Q: What does r²SCAN, with independent particles give for orthorhombic Sr<sub>5</sub>Rh<sub>14</sub>B<sub>10</sub> [#69]?
A: The imaginary refractive index k of the film at 365 nm is 2.02 and the optical constant n of the film at a wavelength of 365 nm is 2.49.

Q: What does r²SCAN, intrinsic part, bands filled at 300 K give for triclinic Pd<sub>13</sub>Te<sub>2</sub> [#2]?
A: The SHC for spin along the spin-current direction (r2SCAN) is 138 ħ/e S/cm and the spin-Hall conductivity (SHC) at the r²SCAN level is 568 ħ/e S/cm.

Task: estimate the DFT-r2SCAN result for Sc2MnNi3 [P63/mmc].
Answer: V/N 14.2 Å³ per atom

Q: What does DFT-r2SCAN give for the orthorhombic CaRhSn<sub>2</sub> (041) surface [#63]?
A: The vacuum work function is 3.68 eV.